Calculated properties

Calculations on indium tin antimonide (InSnSb) [#216] with PBEsol (remark: without LO-TO splitting) yield a highest zone-center phonon frequency of 104 cm-1.
Calculations on Hf4AlC2Se [#187] (+0.75% (0001) biaxial strain) with r2SCAN yield a lattice constant a of 3.370 Å, a lattice constant c of 13.28 Å, a density of 10.73 g/cm³, a mean distance to the nearest neighbour of 2.433 Å, a shortest distance from Se to its first shell of neighbours of 2.746 Å and a longest distance from Se to its first shell of neighbours of 2.746 Å.
Calculations on AuInGeSe2S2 [C2] (+0.8% uniaxial strain along [100]) with GLLB-SC (remark: doubtful) yield a hole mass (harmonic mean over directions) of 0.407 m_e.
Calculations on LiNbO3-type TiMnO3 with rSCAN yield a net magnetic moment of 0.0 μB/atom.